Computed values

## La6Ge2Sb3Te [C2/m]
r2SCAN+rVV10 results
Te 5s PDOS at EF (states/eV/Te atom): 0.001
Te 5p PDOS at EF (states/eV/Te atom): 0.070

## ordered Hf0.5Ti1.5Ru [P4/mmm]
r2SCAN results
Hf 5d PDOS at EF (states/eV/Hf atom): 0.76
Ti 3d PDOS at EF (states/eV/Ti atom): 0.71
Ru 4d PDOS at EF (states/eV/Ru atom): 0.18

## LiPa5Se8 [I-4]
r2SCAN results
Pa 6d PDOS at EF (states/eV/Pa atom): 0.23
Pa 5f PDOS at EF (states/eV/Pa atom): 1.08
Se 4p PDOS at EF (states/eV/Se atom): 0.029

## TaNb2Mn [I4/mmm]
r2SCAN results
Ta 5d PDOS at EF (states/eV/Ta atom): 0.49
Nb 4d PDOS at EF (states/eV/Nb atom): 0.61
Mn 3d PDOS at EF (states/eV/Mn atom): 0.52